DFT results

formula	system	method	remark	initial mean Bader charge on lifted surface Ga with 6 bonds to added F [e]	⟨q_Bader⟩ after modification, lifted surface Ga bonded to 6 added F [e]
initially clean GaAs(110) after adsorption of 11.8 F atoms per nm²	1.35 nm² cell	r2SCAN+rVV10	a rebuilt layer, which a real surface needn't reach	0.68	2.22